First-principles data

compound, space group, system, method, remark, result
initially bare GaN(10-10) with 6.1 N per nm² removed and 3 F put in place of each, -, "reaction N(surface) + 3/2 F2(g) → 3 F(surface) + 1/2 N2(g), A = 0.99 nm² per surface cell", r²SCAN+rVV10, "not checked against measurements; a rebuilt layer, which a real surface needn't reach", mean reaction energy (from zero up to this coverage) -10.81 eV
m-zirconium dioxide, -, "F_O-Mg_Zr, charge 0, spin 1/2, on the O site with 3 Zr at a mean 2.09 Å, about C1 symmetry, nucleus: O with 2 Zr at 2.01 to 2.02 Å and 1 Mg at 2.15 Å, 2.73 Å from the atom with the most spin", PBEsol on HSE06 geometries, this charge is never the stable one, isotropic ¹⁷O hyperfine coupling a -5.40 MHz; axial ¹⁷O hyperfine coupling b (A∥ = a + 2b) -12.5 MHz; quadrupole coupling eQVzz/h of ¹⁷O 1.32 MHz; net spin on the atom (in its Voronoi cell) 0.081 electrons
the reaction CoH(PF3)3* → CoH(PF3)2* + PF3* on Co(0001), -, -, r²SCAN+rVV10//rev-vdW-DF2, this method puts whole depositions too far uphill, reaction energy (each species adsorbed separately) 0.01 eV
interstitial hydrogen in amorphous tin zinc oxide (Sn:Zn = 2:1), -, -, HSE06 (relaxed in HSE06), a learned potential made the glass; probably too shallow; leaves out levels buried in the valence band, standard deviation over sites of the filled Kohn-Sham level of H (charge -1) 0.11 eV
XeF2 on clean In0.5Ga0.5As(110), -, "undissociated, 0.69 molecules/nm²", r²SCAN+rVV10, "the alloy is an ordered stand-in; at best metastable, as a reacted form is lower in r2SCAN+rVV10", net Bader charge on the adsorbate -0.10 e; vacuum level shift on adsorption -0.13 eV
diamond-cubic germanium, -, "N_Ge-O_i, total spin moment of 1 μB in the 0 charge state and 0 μB in the -1 charge state", HSE06, -, transition level above valence band (0/-1) 0.35 eV; transition level below conduction band (0/-1) 0.44 eV
single As vacancy near where Al2O3 meets the In-terminated (001) face of InAs, -, "at 2.0 Å into InAs off interface 1, the cation-terminated InAs (001) upper face bordering Al2O3, with bonds to 4 In", r²SCAN, one site in one model; one charge is only metastable; includes a wider rearrangement of the stack; the defect moves or rebonds away from this site; a charge may be bound only by the small cell; the same calculation in HSE06 missed its lab check, transition level above valence band of InAs (0/-1) 0.73 eV
MgO, Fm-3m, "N on O's site next to Ti on Mg's site, charge +2, spin 1/2, about C2v symmetry, nucleus: Ti with 5 O at 1.98 to 2.01 Å and 1 N at 2.00 Å, part of the defect, 2.0 Å from the atom with the most spin", HSE06, transition-metal guests' couplings missed their lab check, isotropic ⁴⁷Ti hyperfine coupling a 4.93 MHz; axial ⁴⁷Ti hyperfine coupling b (A∥ = a + 2b) -0.19 MHz